Compound, Space group, Case, Functional, Remark, Result
Ca2(O2)F2, C2/m, (112) surface, r2SCAN+rVV10, -, specific surface energy 0.52 J m⁻²
Ba3AlSb3, Cmce, -, HSE06, -, "smallest vertical energy difference, up to 5 eV, between the electron band and the next band near the conduction band edge in HSE06 0.33 eV"
MoPO4, Cmcm, -, r2SCAN+U, -, frequency of the lowest Γ-point optical mode 161 cm^-1
La2ScAlO6, P2_1/c, -, r²SCAN, -, high-frequency dielectric constant 4.55; frequency of the lowest Γ-point optical mode 72 cm^-1; maximum zone-center phonon frequency with LO-TO splitting 720 cm^-1; average polar-mode frequency ⟨ω⟩ 187 cm^-1
AgInS2, R-3m, -, "r2SCAN+rVV10 with independent particles and HSE06's gap, where absorption reaches 1 per μm", "by direct transitions alone, 0.92 eV above the indirect gap", photon energy at which the absorption coefficient reaches 1 μm⁻¹ 2.90 eV
HgIn2Te2, P2_1/m, -, "the bands' velocities (r2SCAN, with PBEsol's spin-orbit correction)", -, "plasma energy ħω_p calculated with r2SCAN, including any SOC shift 4.04 eV"
Rb3KBa4Ti4Nb4O24, P3m1, -, r²SCAN, -, E_form -3.06 eV atom⁻¹
CaYH4, P4/mmm, -, r²SCAN, -, theoretical density 2.99 g cm⁻³; decomposition energy ΔEd (compound minus competing phases) 34 meV/atom; density of states at the Fermi level 0.25 per eV per atom